DFT results

1. B1 Ga1 Ni4 [Immm]: r2SCAN meta-GGA Fermi-level DOS projected onto Ni 3d orbitals (per eV per Ni atom) 0.66, Fermi-level DOS projected onto Ga 4s orbitals (per eV per Ga atom) 0.035, Fermi-level DOS projected onto Ga 4p orbitals (per eV per Ga atom) 0.30, Fermi-level DOS projected onto B 2p orbitals (per eV per B atom) 0.23